Computed values

Compound & Case & Theory & Remark & ΔE_B(Y 3d5/2) relative to the substrate line [eV] \\
\hline
hydroxylated bixbyite Y2O3(111), with 3.1 bridging OH per nm² & surface Y atom (bonded to 5 O, and to S of the adsorbate; 1.5 Å below the adsorbate-free surface's top heavy atom) beside reacted EtSH (split into C2H5S (on Y) and H (on O)), coverage 0.52 per nm² & PBEsol ΔSCF on r2SCAN+rVV10 geometries & its lab check passed, but had no case like this; other products may be lower; less sure for a transition metal in a compound & 0.27 \\